Computed values

Within r²SCAN, HfZr2TiO8 in I-42m (+3% uniaxial strain along [100], other dimensions held) is found to have an electron effective mass of 2.86 m_e. HfVTiN3 in P3m1 (on the lattice of HfZrTiN3) was studied in GGA-PBE, where its DOS within ~0.2 eV of EF equals 0.560 states/eV per atom. Cr5P4I4 in P3m1 (+2% biaxial strain in the (0001) plane) was studied in SevenNet-l3i5 (machine-learned potential), where its volume equals 24.6 Å^3/atom. Within DFT-LDA, a sheet of MoS2 is found to have a CBM depth below vacuum of 4.28 eV. CsRbOs₄O₁₂ in I-4m2 (-1% biaxial strain in the (001) plane) was studied in GGA-PBEsol (remark: doubtful: the cells may differ in a second way, such as a distortion that only some of them made, so their differences needn't come from the stated change), where its maximum first-shell O–neighbour separation r_max equals 1.921 angstrom. CoRuSi2 in P4mm was studied in GGA-PBEsol (remark: doubtful: it includes the strain energy of another functional's geometry), where its formation energy per atom equals -0.50 eV per atom. Within vdW-DF-cx, CaZrO₃ in I4/mcm (remark: doubtful: it includes the strain energy of another functional's geometry) is found to have a relative energy vs. the Pm-3m polymorph of -123.0 meV/atom. AlB₂N₃ in R32 (at 0.5 GPa) was studied in r²SCAN+rVV10, where its electron effective mass equals 0.66 m_e.